DFT results

DFT (PBEsol) run on tetragonal MoGeSi (I4mm) finished: DOS at EF = 0.114 states/eV per atom
PBE+D3(BJ) run on BiSbTe3 (R3m) (remark: doubtful: the gap is so narrow that the bands may be crossed or inverted) finished: computed Eg = 0.1 eV